DFT results

vdW-DF2 gives ZnWTi$_2$ [Fm-3m, no. 225] an average DOS within approximately ±0.2 eV of the Fermi level of 1.059 states/eV per atom and a mean carrier speed at the Fermi energy of 2.775 10⁵ m/s.
LDA predicts that HfScBa$_2$O$_6$ [Fm-3m, no. 225] has an average DOS within approximately ±0.2 eV of the Fermi level of 0.751 states/eV per atom, a G$_{VRH}$ of 84.04 GPa, a VRH-averaged elastic modulus E of 213.6 GPa, a C$_{11}$ of 304.3 GPa, a C$_{12}$ of 80.99 GPa and a C$_{44}$ of 69.39 GPa.
TPSS gives Ni$_2$RhTi [I4/mmm, no. 139] (pressure: 4.5 GPa) an average DOS within approximately ±0.2 eV of the Fermi level of 0.963 states/eV per atom, a mean carrier speed at the Fermi energy of 1.994 10⁵ m/s, a degree of spin polarisation around E$_F$ of -38.49 % and a maximum local spin moment of 0.357 Bohr magnetons.
r²SCAN gives Au$_2$Nb [I4/mmm, no. 139] an average DOS within approximately ±0.2 eV of the Fermi level of 0.581 states/eV per atom and a mean carrier speed at the Fermi energy of 7.179 10⁵ m/s.
MS1 gives ordered Hf$_{0.75}$Zr$_{0.25}$C [P4/mmm, no. 123] an average DOS within approximately ±0.2 eV of the Fermi level of 0.131 states/eV per atom.
r²SCAN gives SrZn2P4 [I4/mmm] an average DOS within approximately ±0.2 eV of the Fermi level of 0.266 states/eV per atom.
r²SCAN gives Ga3AsSb2 [P3m1] (at 6 GPa) an average DOS within approximately ±0.2 eV of the Fermi level of 0.014 states/eV per atom.
r²SCAN gives SrMg3La2 [P4/mmm] an average DOS within approximately ±0.2 eV of the Fermi level of 0.865 states/eV per atom, an intraband plasma frequency ω$_p$ (isotropic average) of 2.687 eV, a free-carrier plasma energy in the ab plane of 2.827 eV, a Drude plasma energy ħω_p along the c axis of 2.383 eV, a direction-averaged ρλ of 24.88 10⁻¹⁶ Ω m² and a (ρλ)_ab of 23.09 10⁻¹⁶ Ω m².
r²SCAN gives Mo$_2$NbTiO$_6$ [R3, no. 146] an average DOS within approximately ±0.2 eV of the Fermi level of 0.199 states/eV per atom, a degree of spin polarisation around E$_F$ of -90.15 % and a maximum local spin moment of 1.401 Bohr magnetons.
PBEsol gives La$_3$PS$_2$ [Immm, no. 71] an average DOS within approximately ±0.2 eV of the Fermi level of 0.431 states/eV per atom, a G$_{VRH}$ of 46.36 GPa, a VRH-averaged elastic modulus E of 117.8 GPa, a Poisson's ratio (Voigt–Reuss–Hill average) of 0.271, an isotropic aggregate V$_P$ of 5.126 km/s and an aggregate shear-wave velocity V$_S$ of 2.873 km/s.
LDA gives Cu$_3$Mg$_2$S$_4$Te [R3m, no. 160] (-3% [0001] uniaxial strain) an average DOS within approximately ±0.2 eV of the Fermi level of 0.663 states/eV per atom, a total energy per atom referenced to zero strain of 5.358 meV atom⁻¹ and a stress along the uniaxial loading direction (positive for tension) of -2.553 GPa.
r²SCAN gives Ga$_3$PdSc$_3$Ge$_2$ [P-62m, no. 189] an average DOS within approximately ±0.2 eV of the Fermi level of 0.432 states/eV per atom.
r²SCAN predicts that ZrHfO [P3m1, no. 156] has an average DOS within approximately ±0.2 eV of the Fermi level of 0.239 states/eV per atom and a mean carrier speed at the Fermi energy of 6.483 10⁵ m/s.
HSE06 gives Ir$_3$ScB$_2$ [P6/mmm, no. 191] an average DOS within approximately ±0.2 eV of the Fermi level of 0.202 states/eV per atom.
rMS-RPBEl predicts that AlAg$_2$Y [P6$_3$/mmc, no. 194] has an average DOS within approximately ±0.2 eV of the Fermi level of 0.522 states/eV per atom.
PBEsol predicts that Ni$_2$V$_3$ [I4/mmm, no. 139] (+2% [001] uniaxial strain) has an average DOS within approximately ±0.2 eV of the Fermi level of 0.899 states/eV per atom, a total energy per atom referenced to zero strain of 4.499 meV atom⁻¹ and a stress along the uniaxial loading direction (positive for tension) of 6.108 GPa.
PBEsol predicts that As$_2$Al$_2$N$_3$P [Pmm2, no. 25] has an average DOS within approximately ±0.2 eV of the Fermi level of 0.056 states/eV per atom.
HSE06 predicts that Ga$_3$Ag$_2$Ca [P6/mmm, no. 191] (remark: doubtful: the k-mesh, or the interpolation on it, may be too coarse) has an average DOS within approximately ±0.2 eV of the Fermi level of 0.289 states/eV per atom.
r²SCAN predicts that NiPdScMg [F-43m, no. 216] has an average DOS within approximately ±0.2 eV of the Fermi level of 0.623 states/eV per atom, a mean carrier speed at the Fermi energy of 5.619 10⁵ m/s, an intraband plasma frequency ω$_p$ (isotropic average) of 6.420 eV and a direction-averaged ρλ of 7.658 10⁻¹⁶ Ω m².
HSE12 predicts that RuCoAl [Cmcm] (+0.8% biaxial strain in the (001) plane) has an average DOS within approximately ±0.2 eV of the Fermi level of 0.231 states/eV per atom, a degree of spin polarisation around E$_F$ of -1.21 %, a maximum local spin moment of 2.340 Bohr magnetons, a total energy per atom referenced to zero strain of 1.863 meV atom⁻¹ and a half-trace of the in-plane stress tensor (compression negative) of 2.892 GPa.
LDA predicts that Mo$_2$NbSi$_6$ [C222, no. 21] (ε$_{biax}$ = -1% in the (001) plane) has an average DOS within approximately ±0.2 eV of the Fermi level of 0.293 states/eV per atom.
r²SCAN predicts that NiCo2Al3 [P4/mmm] has an average DOS within approximately ±0.2 eV of the Fermi level of 0.558 states/eV per atom.
revTPSS gives MoTa$_3$ [Immm, no. 71] (using the Zr$_3$Mo cell parameters) an average DOS within approximately ±0.2 eV of the Fermi level of 1.079 states/eV per atom and a mean carrier speed at the Fermi energy of 3.794 10⁵ m/s.
PBEsol gives ordered TiAgIn$_{0.5}$Ga$_{0.5}$ [P-6m2, no. 187] an average DOS within approximately ±0.2 eV of the Fermi level of 0.910 states/eV per atom, a G$_{VRH}$ of 53.22 GPa, a VRH-averaged elastic modulus E of 138.8 GPa, a C$_{11}$ of 211.5 GPa, a C$_{12}$ of 106.1 GPa and a C$_{13}$ of 62.73 GPa.